Computed values

We ran PBEsol on Pt14VNb (space group Imm2) and found that its mean atomic volume is 15.0 Å3/atom.